Computed values

| Compound | Space group | Case | Method | Remark | Formation energy [eV] |
|---|---|---|---|---|---|
| ordered Sn0.25Ge0.25Si0.5O2 | C2, #5 | neutral germanium-on-silicon antisite, 24-atom cell, from the pure elements | GGA-PBE | doubtful: it includes the strain energy of another functional's geometry | 3.77 |
| CdZn2S3 | P3m1, #156 | neutral missing zinc atom (site 2 of 4), 36-atom cell, from the pure elements | optB88-vdW | doubtful: it includes the strain energy of another functional's geometry | 4.35 |
| CSi5N8 | I-4, #82 | neutral silicon-on-carbon antisite, 56-atom cell, from the pure elements | MACE-MPA-0 (machine-learned potential) | - | -5.24 |
| ordered ZnSe0.5Te0.5 | P3m1, #156 | neutral interstitial selenium, under +3% of biaxial strain in the (0001) plane, 36-atom cell, from the pure elements | MACE-MPA-0 (machine-learned potential) | - | 1.68 |
| TiPtSe2Te2 | Pm, #6 | neutral missing titanium atom, 24-atom cell, from the pure elements | rev-vdW-DF2 | doubtful: it includes the strain energy of another functional's geometry | 3.49 |
| Al2PAs | P-4m2 | neutral Al-on-P antisite, 32-atom cell, from the pure elements | GGA-PBE | - | 3.98 |
| LaAlSi | I41md | neutral Al-on-La antisite, 30-atom cell, from the pure elements | MS2 | doubtful: it includes the strain energy of another functional's geometry | 4.05 |
| Ti5SiN8 | I-4, #82 | neutral silicon-on-titanium antisite (site 1 of 2), 28-atom cell, from the pure elements | PET-OMat-S (machine-learned potential) | - | 0.81 |
| ordered Cd0.5Hg0.5Te | Cm, #8 | neutral missing tellurium atom (site 6 of 6), 36-atom cell, from the pure elements | GGA-PBEsol | - | 1.73 |
| NaAgO | I4/mmm, #139 | neutral lithium at an interstitial site, 36-atom cell, from the pure elements | GGA-PBEsol | - | -1.08 |
| hexagonal GeSb2Te4 | R-3m | neutral Ge vacancy, 28-atom cell, from the pure elements | GGA-PBE | - | 0.57 |
| TaWMo5P7 | P3m1, #156 | neutral tantalum-on-phosphorus antisite (site 3 of 7), 42-atom cell, from the pure elements | GGA-PBE | - | 4.16 |
| ordered SnSe0.5Te0.5 | R-3m, #166 | neutral missing tin atom, 28-atom cell, from the pure elements | MACE-MPA-0 (machine-learned potential) | - | 0.42 |
| KMnAs | P4/nmm, #129 | neutral oxygen at an interstitial site, 24-atom cell, from the pure elements | GGA-PBEsol | - | -0.74 |
| ordered Mg0.2Zn0.8S0.8Se0.2 | Cm, #8 | neutral missing zinc atom (site 1 of 4), 30-atom cell, from the pure elements | MACE-MPA-0 (machine-learned potential) | - | 3.30 |
| Cd2TeS | P-4m2 | neutral S-on-Te antisite, 32-atom cell, from the pure elements | PET-OMAD-S+D3(BJ) (machine-learned potential) | - | -0.79 |
| ordered Hf0.25Zr0.75O2 | I-42m, #121 | neutral missing zirconium atom (site 2 of 2), 24-atom cell, from the pure elements | MACE-MPA-0 (machine-learned potential) | - | 15.19 |
| Hf3ZrNb2N6 | P3m1 | neutral Nb vacancy (site 1 of 2), 36-atom cell, from the pure elements | GGA-PBE | - | 0.52 |
| ordered In0.4Ga0.2Al0.4Sb | Cm, #8 | neutral indium-on-antimony antisite (next to 3 Al and 1 In), 30-atom cell, from the pure elements | GGA-PBE | doubtful | 1.69 |
| ordered Ta0.5Nb0.5Co3 | P4/mmm, #123 | neutral missing cobalt atom (next to 8 Co and 4 Nb), 32-atom cell, from the pure elements | SevenNet-0 (machine-learned potential) | - | 1.20 |
| TlBiS2 | R-3m | neutral Bi-on-Tl antisite, 28-atom cell, from the pure elements | MACE-MPA-0 (machine-learned potential) | - | 1.01 |
| NiTeSe | P3m1, #156 | neutral missing tellurium atom, 27-atom cell, from the pure elements | rev-vdW-DF2 | - | 1.43 |
| Cs2HgO2 | I4/mmm, #139 | neutral missing oxygen atom, under -2% of biaxial strain in the (001) plane, 25-atom cell, from the pure elements | PBEsol+D3 | - | 2.46 |
| ordered KTa0.5Nb0.5O3 | Fm-3m, #225 | neutral missing potassium atom, 30-atom cell, from the pure elements | GGA-PBE | - | 4.14 |
| MnCr2S4 | Fd-3m, #227 | neutral missing chromium atom, 28-atom cell, from the pure elements | GGA-PBEsol | - | 3.24 |
| rhombohedral BN | - | neutral missing nitrogen atom, 32-atom cell, B-rich | rev-vdW-DF2 | - | 5.14 |
| GaSe | - | neutral missing gallium atom in a sheet, 36-atom cell, Se-rich | MACE-MPA-0+D3(BJ) (machine-learned potential) | - | 1.14 |
| Ta4C3 | R3m | neutral Ta vacancy (site 2 of 4), 28-atom cell, C-rich | GGA-PBE | - | 3.34 |
| AlWCN | P3m1, #156 | neutral missing tungsten atom, 36-atom cell, from the pure elements | GGA-PBE | - | 2.25 |
| ordered Ta0.75Nb0.25S1.75Se0.25 | P3m1, #156 | neutral missing sulfur atom (site 5 of 7), 36-atom cell, from the pure elements | LDA | doubtful: it includes the strain energy of another functional's geometry | 3.09 |
| ordered Ge0.8125Si0.1875 | Cm, #8 | neutral lithium at an interstitial site, 32-atom cell, Ge-rich | r²SCAN | doubtful: it includes the strain energy of another functional's geometry | 0.14 |
| ordered Cs0.5Rb0.5GaS2 | C2, #5 | neutral rubidium-on-cesium antisite, 32-atom cell, from the pure elements | MACE-MPA-0 (machine-learned potential) | - | 0.16 |